1. MgSc2Zn (P4/mmm): OFR2 (remark: doubtful: it includes the strain energy of another functional's geometry) E_f -0.21 eV per atom
2. monoclinic Ti6CN3 (P21/m): r2SCAN meta-GGA E_f -1.41 eV per atom
3. triclinic HfZr3Ti2S4Se8 (P1): MACE-MPA-0 (machine-learned potential) (remark: doubtful: it includes the strain energy of another functional's geometry) E_f -1.32 eV per atom
4. PVS4 (C2/m): HSE06+D3(BJ) (remark: doubtful: it includes the strain energy of another functional's geometry) E_f -0.72 eV per atom
5. monoclinic Ba2SiO4 (P21/m): DFT-LDA (remark: doubtful: it includes the strain energy of another functional's geometry) E_f -3.29 eV per atom [experimental value: Ba2SiO4 (Pnma): formation enthalpy = -3.383 eV/atom (298 K)]
6. orthorhombic ZrTiGe (Ima2): MACE-MPA-0 (machine-learned potential) E_f -0.60 eV per atom
7. monoclinic MgSn5Te6 (C2/m): vdW-DF3-opt1 (remark: doubtful: it includes the strain energy of another functional's geometry) E_f -0.39 eV per atom
8. tetragonal TaRu2Ge (I4/mmm): r2SCAN meta-GGA E_f -0.40 eV per atom
9. LaScAgGa (F-43m): HSE06 hybrid DFT (remark: doubtful: it includes the strain energy of another functional's geometry) E_f -0.44 eV per atom
10. monoclinic Cu3AgZn2Si2S8 (C2): AM05 (remark: doubtful: it includes the strain energy of another functional's geometry) E_f -0.47 eV per atom
11. tetragonal Mg3IrAu2 (P4/mmm): r2SCAN+SOC (remark: doubtful: it includes the strain energy of another functional's geometry) E_f -0.52 eV per atom
12. rhombohedral CoAg3Al3 (R3m): MACE-MPA-0 (machine-learned potential) E_f 0.01 eV per atom